[BEEF-vdW] AuCu I, substitutional indium impurity at the copper site, 1 in every 16 substituted (remark: doubtful: it includes the strain energy of another functional's geometry): ΔE_sub = 0.0 eV
[PET-OMAD-S (machine-learned potential)] W2MoSe2Te4 (space group P3m1), neutral Mo vacancy, 36-atom cell, from the pure elements (remark: doubtful: it includes the strain energy of another functional's geometry): defect formation energy = 2.6 eV